First-principles data

| crystal | space group | case | theory | remark | result |
|---|---|---|---|---|---|
| Y2B3C2 | Cmmm | r2SCAN structure, axes a < c < b | hybrid DFT (HSE06) | - | a-axis ρ₀λ figure of merit in the constant-mean-free-path approximation 16.4 ×10⁻¹⁶ Ω m²; ρλ along the b axis at constant λ 10.6 ×10⁻¹⁶ Ω m²; c-axis ρ₀λ figure of merit in the constant-mean-free-path approximation 17.4 ×10⁻¹⁶ Ω m²; resistivity scaling figure of merit ρλ (constant-λ approximation, from orientation-averaged σ) 14.1 ×10⁻¹⁶ Ω m² |
| the gas-phase dissociation InMe2(NMe3)⁻ → InMe2⁻ + NMe3 | - | - | ωB97M-V//ωB97X-D3(BJ) | not checked against measurements | dissociation energy at 0 K 0.28 eV |
| layered hexagonal Al0.67Sc0.33N (layers constrained to be planar) co-doped with 2.08% Be on the cation sublattice and 2.08% O on the anion sublattice | - | stress-free, one quasi-random Al31Sc16BeN47O cell | HSE06 on r²SCAN+rVV10 geometries | not checked against measurements | valence-band-edge shift from the wurtzite phase, referenced to the anions 1.29 eV; lowest unoccupied level relative to that of the wurtzite phase, aligned at the anions -0.54 eV |
| amorphous InGaZnO4 | - | Zn atom (bonded to 4 O at 1.91 to 2.13 Å), defect-free, quenched sample 2 | DFT (r2SCAN) | such values missed their lab check; a learned potential made the glass | ⁶⁷Zn quadrupolar coupling constant C_Q 33.0 MHz; EFG asymmetry parameter η 0.27 |